GaMe3 adsorbed on AlN(10-10), with one NH2 on each top Al and one H on each top N, coverage 1.08 per nm², intact by rev-vdW-DF2//r2SCAN+rVV10 (remark: not checked against measurements) => Ead (negative values indicate attraction to the surface) -0.84 eV
Si-terminated (0001) surface of 4H-SiC with one hydrogen atom adsorbed on each terminal Si, Cl atom (in ClF, which has no bond to the surface; bonded to F) of reacted ClF3 (split into ClF (with no bond to the surface) and 2 × F (on Si)), surface coverage 1.02 nm⁻² by r2SCAN ΔSCF on r2SCAN+rVV10 geometries (remark: not checked against measurements; other products may be lower; less sure, as electrons probably drifted into a level that the hole pulls down; a charge-transfer final state, so the main line may lie higher) => chlorine 2p3/2 core-electron binding energy shift (ΔCEBE) from Cl bonded to 3 F in gaseous ClF3 -7.85 eV, electronic relaxation part of the chlorine 2p3/2 XPS shift, referenced to Cl attached to 3 F in ClF3 vapour -2.62 eV
freestanding (011)-oriented Hf0.5Zr0.5O2 thin film 8 cation layers thick, cut from the ferroelectric orthorhombic Pca2_1 phase, polar axis: c, cation order: alternating Hf/Zr planes, biaxial strain: -1.5%, adsorbates: none by r2SCAN+rVV10 (remark: not checked against measurements; it may have no barrier to the lower form; only metastable) => cation Bader charge averaged over cation layer 7 (layer 1 at the positive polar face) 2.64 e, cation Bader charge averaged over cation layer 8 (layer 1 at the positive polar face) 2.61 e
amorphous HfO2 surface with 6.7 nm⁻² OH, modified by OH→F replacement at 5.0 nm⁻², recoil ejection of HfF from the surface, 17.33 eV kick of the HfF group as a whole away from the surface along its normal, attached through 3 Hf-O and 2 Hf-F bonds, Hf 1.91 Å below the topmost atom, 1.19 nm² cell at 0 K, one trajectory by r2SCAN molecular dynamics (remark: a learned potential made the glass) => polar angle of the HfF2O(OH) flight direction upon escape from the surface 17 deg, tangential translational energy of the HfF2O(OH) fragment as it breaks free of the surface 0.14 eV, KE_rot + KE_vib of HfF2O(OH) as it clears the surface 1.37 eV, Ek(slab) when the HfF2O(OH) gets clear of the surface 1.76 eV, maximum atomic displacement in the slab as the HfF2O(OH) clears the surface 1.24 Å
tetragonal (P42/nmc) phase of Hf0.5Zr0.5O2 with cation-site Sc on 3.12% of cation sites and anion-site F on 1.56% of anion sites, fully relaxed, single Zr16Hf15ScO63F SQS by r2SCAN+rVV10 => average Bader charge of Sc 2.14 e, average Bader charge of Hf 2.74 e, average Bader charge of Zr 2.70 e, average Bader charge of O -1.36 e, average Bader charge of F -0.82 e
α-cristobalite SiO2(101) with a surface F concentration of 4.9 × 10¹⁴ atoms/cm², etch step (*O)3SiF + HF(g) + NH3(g) → (*O)2SiF2 + *OH + NH3(g) (HF breaking the Si-O back bond, with NH3 as the proton's relay), periodic slab with a lateral area of 1.63 nm² by rev-vdW-DF2//r2SCAN+rVV10 (remark: r2SCAN+rVV10 missed its lab check on barriers; a higher saddle may lie on the way; the saddle covers only a later part of the step) => energy barrier from the adsorbed reactants to the transition state 0.76 eV, barrier height relative to the separated reactants -0.29 eV, ΔE_overall (maximum of later-state minus earlier-state energy, incl. desorption) 0.76 eV
Cu diffusion in fcc Ir along the Σ3 (112) symmetric tilt grain boundary with tilt axis [1-10] by PBEsol (remark: the same calculation in r2SCAN missed its lab check) => energy of substitutional Cu relative to the lowest-energy Cu configuration there 0.00 eV, relative stability of the Cu_Ir–V_Ir pair (energy above the most stable Cu state there) 1.70 eV, ΔE of the Cu interstitial or interstitialcy vs. the most stable Cu configuration there 2.40 eV
Pb_Ba at the 180° (100) domain wall in tetragonal BaTiO3, under SrTiO3 epitaxial constraint on a and b, charge state 0, defect at (0, 0, 0) in paraelectric-cell coordinates, wall area per defect 65 Å², wall advancing as a flat plane by LDA on r2SCAN+rVV10 geometries (remark: not checked against measurements; the defect partly reverses its neighbours; may not be converged with the cell's length) => easier-direction activation barrier for a domain-wall step across the defect 0.312 eV, energy barrier for the domain wall to step through the defect in the harder direction 0.457 eV, overall barrier to wall passage through the defect, lower-barrier direction 0.457 eV, overall DW propagation barrier across the defect site (harder direction) 0.458 eV
non-crystalline In-Ga oxide of metal composition In:Ga = 2:1, O atom (neighbours In at 2.15 Å (which has 5 O), In at 2.21 Å (5 O), In at 2.22 Å (5 O), In at 2.38 Å (6 O); 2.33 Å from the defect) at an O vacancy (charge 0; the missing O was bonded to 2 In and 1 Ga; nearest metals Ga at 1.6 Å, In at 2.0 Å, In at 2.6 Å, In at 3.1 Å and In at 3.4 Å), spectrum broadened by 1 eV, photon energies calibrated using the experimental ZnO peak by r2SCAN with a full core hole (remark: not checked against measurements; a learned potential made the glass) => O K-edge XANES peak height (absolute cross section, peak 1 of 3) 1.43 Mb, σ_peak (O K-edge, 2nd of 3 peaks) 0.57 Mb, O K-edge XANES intensity at the top of peak 3 of 3 (as a cross section) 0.38 Mb
aniline adsorbed on amorphous Si3N4 with 4.3 F and 4.3 NH per nm², non-dissociative adsorption, θ = 0.86 nm⁻² by ωB97M-V//r2SCAN+rVV10 (remark: not checked against measurements; one small patch, and a learned potential made the glass; the surface is metastable, as it has a lower form) => Ead (negative values indicate attraction to the surface) -0.98 eV
zinc blende AlN co-doped with 16.7% Mg and 16.7% Ge on the cation sites, fully relaxed, single Al32Mg8Ge8N48 SQS by PBEsol (remark: not checked against measurements) => energy difference from the wurtzite phase, E − E_wurtzite 19.6 meV per formula unit
nitrided SiO2 on Si0.75Ge0.25(110) strained to Si, Si dangling bond (backed by two Si and one Ge) (charge 0; spin moment 1 μB; 0.7 Å into the Si0.75Ge0.25 from the interface; nearest its centre are Si at 0.0 Å, Si at 2.3 Å and Si at 2.3 Å) in a stack by PBEsol on HSE06 geometries (remark: atoms' shifts narrowly missed their lab check; one small model of the interface) => defect-induced Si 2p core-level binding-energy shift without final-state effects, for an individual atom 4.3 Å from the defect centre -0.01 eV
reaction SiH3CH3* → CH3* + SiH3* on Si-terminated CoSi2(111) precovered with 3.4 acac per nm², 1.49 nm² cell, acac: acetylacetonate by RPBE//rev-vdW-DF2 (remark: the surface itself rearranges; the layer has a lower arrangement that the search missed; the layer rearranges into a higher form than its reference, and a lower one may exist; the barrier may be too low, as DFT didn't follow the whole path; the reactant is unbound in this method, so this means little) => intrinsic activation energy of the surface step, from the adsorbed reactant 2.42 eV
gaseous MoCl5(AsH3), name: (arsine)pentachloromolybdenum by G0W0@ωB97X-D3(BJ)//ωB97X-D3(BJ) (remark: not checked against measurements) => BE of occupied level 7 (levels counted from the highest, degeneracies grouped) 12.7 eV, BE of occupied level 8 (levels counted from the highest, degeneracies grouped) 13.2 eV, BE of occupied level 9 (levels counted from the highest, degeneracies grouped) 13.4 eV, BE of occupied level 10 (levels counted from the highest, degeneracies grouped) 14.0 eV, BE of occupied level 11 (levels counted from the highest, degeneracies grouped) 14.1 eV, BE of occupied level 12 (levels counted from the highest, degeneracies grouped) 14.6 eV
gas-phase dissociation ZrPh(OMe)3⁻ → ZrPh(OMe)2⁻ + OCH3 by ωB97M-V//ωB97X-D3(BJ) (remark: not checked against measurements; a ground state's spin is unsure; the ion is at best metastable) => ΔE of dissociation at 0 K 4.48 eV
dissociation of adsorbed SiI2CH3 into adsorbed SiICH3 and adsorbed I on the Si-terminated (021) surface of C49-TiSi2 (indexed with a < c < b) by RPBE//rev-vdW-DF2 (remark: not checked against measurements) => ΔrE for separately adsorbed species -0.63 eV
cubic SrTiO3 (Pm-3m), Re on Sr's site by HSE06 => nearest-neighbour Re–O distance, charge state +1 1.95 Å, Re displacement from the ideal lattice site, charge state +1 1.11 Å
La-substituted m-phase ZrO2 (P21/c) with a La cation fraction of 6.25% and a compensating O-vacancy fraction of 1.56%, lattice-matched to the polar phase's (111) plane under 0% biaxial strain, own minimum-energy orientation, cation disorder from a single Zr30La2O63 SQS by PBEsol (remark: not checked against measurements; the monoclinic phase is strongly distorted) => film energy relative to the polar orthorhombic phase (Pca2_1) film 54.7 meV per formula unit
rock-salt lead monosulfide, Mn at an interstitial site (Mn_{i}) by r2SCAN+rVV10 => Q_Bader(Mn), q = +2 1.11 e
surface reaction Al(CH3)2ClI* + Cu* → Al(CH3)ClI* + Cu(CH3)* on θ-CuAl2(101) with a mixed Al/Cu surface termination by RPBE//rev-vdW-DF2 (remark: this method puts whole depositions too far uphill) => ΔrE for separately adsorbed species 0.10 eV
ferroelectric lithium metatantalate (R3c), Co at an interstitial site (Co_{i}) by r2SCAN with HSE06 band edges (remark: a lower state may be missing; a further charge may be stable) => maximum stable charge state 4 e, minimum stable charge q_min 0.00 e
rutile germanium(IV) oxide, Co at an interstitial site (Co_{i}) by G₀W₀@r2SCAN + r2SCAN relaxation energies (remark: a lower state may be missing; less sure for a partly filled d or f shell; an unsure finite-size correction; the host's gap may be too narrow; not converged with the cell's size; not checked against measurements) => (2+/3+) level relative to the valence band maximum 1.81 eV
GaN(0001) surface precovered with 3/4 ML NH2 and 1/4 ML NH3 atop Ga, with 5.7 HCl per nm² then adsorbed, removal of one surface atom as GaCl3(g), lateral cell area of 1.05 nm² by RPBE//r2SCAN+rVV10 (remark: not checked against measurements; a rebuilt layer, which a real surface needn't reach; an upper bound; the polar slab has an unscreened field) => minimum removal energy over the sites sampled, any ligands coming from the surface 1.12 eV
rutile-structured TiO2 with 1 gallium substituted for titanium and 1 interstitially incorporated lithium per 16 formula units, lowest-energy configuration found, relaxed to zero stress, space group Cm by HSE06 on r2SCAN+rVV10 geometries (remark: not checked against measurements; the rutile cell can't hold a distortion that may lower it) => calculated energy band gap 3.52 eV